With harmonic transition-state theory on rev-vdW-DF2, we obtain for the reaction NH3* → NH2* + H* on Ru(0001) precovered with 1.3 chd per nm² (1.59 nm² cell, chd: 1,3-cyclohexadiene) (remark: this method missed its lab check on clean surfaces' barriers; the search may have missed a lower arrangement of the layer) a log10 of the forward rate constant in s⁻¹ (200 °C) of 2.6, a log10 of the forward rate constant in s⁻¹ (300 °C) of 4.4, a log10 of the forward rate constant in s⁻¹ (400 °C) of 5.7 and a log10 of the backward rate constant in s⁻¹ (300 °C, per site at unit coverages) of 2.1. Calculations on the elementary step cyclo[C(CCH)CCHCHCH]* → cyclo[C(CCH)CCCHCH]* + H* on the Ir(211) surface with harmonic transition-state theory on r²SCAN+rVV10//rev-vdW-DF2 (remark: the same calculation in rev-vdW-DF2 missed its lab check on barriers) yield a log10 of the forward rate constant in s⁻¹ (200 °C) of -0.4, a log10 of the forward rate constant in s⁻¹ (300 °C) of 2.2, a log10 of the forward rate constant in s⁻¹ (400 °C) of 4.0 and a log10 of the backward rate constant in s⁻¹ (300 °C, per site at unit coverages) of 5.6. With harmonic transition-state theory on rev-vdW-DF2, we obtain for the reaction Si(CH3)3(OC(CH3)(CHC(CH3)(O)))* → Si(CH3)2(OC(CH3)(CHC(CH3)(O)))* + CH3* on Mo(110) (remark: this method missed its lab check on barriers; it probably has a faster way to split; only an estimate, as no saddle converged) a log10 of the forward rate constant in s⁻¹ (200 °C) of 8.9, a log10 of the forward rate constant in s⁻¹ (300 °C) of 9.4, a log10 of the forward rate constant in s⁻¹ (400 °C) of 9.8, a log10 of the backward rate constant in s⁻¹ (300 °C, per site at unit coverages) of 2.9 and a log10 of the reaction probability per collision from the gas (300 °C) of 0.0. With harmonic transition-state theory on rev-vdW-DF2, we obtain for the reaction RhCl(PF3)2* + BH2* → Rh(PF3)2* + BH2Cl* on Rh(211) (remark: this method missed its lab check on barriers; a bond is so stretched that an adsorbate may be little more than its pieces; the barrier may be far too high, as the path may not begin at the reactant's lowest pose; the path may not begin at the reactant's pose; only an estimate, as no saddle converged; further bonds break past the saddle) a log10 of the forward rate constant in s⁻¹ (200 °C, per site at unit coverages) of 3.7, a log10 of the forward rate constant in s⁻¹ (300 °C, per site at unit coverages) of 5.2 and a log10 of the forward rate constant in s⁻¹ (400 °C, per site at unit coverages) of 6.2. Calculations on bond cleavage in Mo(NH$_{3}$)(OH)* yielding MoO(NH$_{3}$)* and H* on the Mo/N-terminated (001) facet of β-phase Mo$_{2}$N with harmonic transition-state theory on optB88-vdW//rev-vdW-DF2 (remark: the same calculation in rev-vdW-DF2 missed its lab check on barriers) yield a log10 of the forward rate constant in s⁻¹ (200 °C) of 3.7, a log10 of the forward rate constant in s⁻¹ (300 °C) of 5.3, a log10 of the forward rate constant in s⁻¹ (400 °C) of 6.5 and a log10 of the backward rate constant in s⁻¹ (300 °C, per site at unit coverages) of -1.9. With harmonic transition-state theory on rev-vdW-DF2, we obtain for the reaction C2* → 2 C* on Si-terminated C54-TiSi2(111) (remark: this method missed its lab check on barriers) a log10 of the forward rate constant in s⁻¹ (200 °C) of 2.4, a log10 of the forward rate constant in s⁻¹ (300 °C) of 4.2 and a log10 of the forward rate constant in s⁻¹ (400 °C) of 5.5. Calculations on MoOBr$_{2}$(ads) → MoBr$_{2}$(ads) + O(ads) on Si-terminated Mo$_{5}$Si$_{3}$(110) with harmonic transition-state theory on r²SCAN+rVV10//rev-vdW-DF2 (remark: the same calculation in rev-vdW-DF2 missed its lab check on barriers; the saddle has no imaginary mode on a rigid slab; the barrier may be too low, as DFT didn't follow the whole path) yield a log10 of the forward rate constant in s⁻¹ (200 °C) of 10.6, a log10 of the forward rate constant in s⁻¹ (300 °C) of 11.0, a log10 of the forward rate constant in s⁻¹ (400 °C) of 11.4 and a log10 of the backward rate constant in s⁻¹ (300 °C, per site at unit coverages) of 4.0. Calculations on SiH$_{3}$F(ads) → SiH$_{3}$(ads) + F(ads) on Si-terminated NbSi$_{2}$(10$\bar{1}$2) with harmonic transition-state theory on optB88-vdW//rev-vdW-DF2 (remark: the same calculation in rev-vdW-DF2 missed its lab check on barriers) yield a log10 of the forward rate constant in s⁻¹ (200 °C) of 6.9, a log10 of the forward rate constant in s⁻¹ (300 °C) of 7.9, a log10 of the forward rate constant in s⁻¹ (400 °C) of 8.6, a log10 of the backward rate constant in s⁻¹ (300 °C, per site at unit coverages) of 6.2 and a log10 of the reaction probability per collision from the gas (300 °C) of -1.7. Calculations on the dissociation of cyclo[CH(SiCl$_{2}$)CHCHCHCH]* into cyclo[CH(SiCl)CHCHCHCH]* and Cl* on the Si-terminated PtSi(011) surface (axes b < a < c) with harmonic transition-state theory on optB88-vdW//rev-vdW-DF2 (remark: the same calculation in rev-vdW-DF2 missed its lab check on barriers) yield a log10 of the forward rate constant in s⁻¹ (200 °C) of 7.8, a log10 of the forward rate constant in s⁻¹ (300 °C) of 8.7, a log10 of the forward rate constant in s⁻¹ (400 °C) of 9.4 and a log10 of the backward rate constant in s⁻¹ (300 °C, per site at unit coverages) of 6.7. With harmonic transition-state theory on rev-vdW-DF2, we obtain for Cl transfer from adsorbed SiHCl$_{2}$ to the Mo/Si-terminated tetragonal MoSi$_{2}$(110) surface to give SiHCl* and Cl* (remark: this method missed its lab check on barriers) a log10 of the forward rate constant in s⁻¹ (200 °C) of 11.9, a log10 of the forward rate constant in s⁻¹ (300 °C) of 12.1, a log10 of the forward rate constant in s⁻¹ (400 °C) of 12.3 and a log10 of the backward rate constant in s⁻¹ (300 °C, per site at unit coverages) of 9.1. Calculations on the reaction Ru(Me-amd)2(CO)2* → Ru(Me-amd)(CO)2* + Me-amd* on Al-terminated RuAl(100) (Me-amd: N,N'-dimethylacetamidinate) with harmonic transition-state theory on optB88-vdW//rev-vdW-DF2 (remark: the same calculation in rev-vdW-DF2 missed its lab check on barriers; the saddle is mainly another motion than the bond's breaking) yield a log10 of the forward rate constant in s⁻¹ (200 °C) of 2.1, a log10 of the forward rate constant in s⁻¹ (300 °C) of 4.0, a log10 of the forward rate constant in s⁻¹ (400 °C) of 5.3, a log10 of the backward rate constant in s⁻¹ (300 °C, per site at unit coverages) of -25.1 and a log10 of the reaction probability per collision from the gas (300 °C) of 0.0.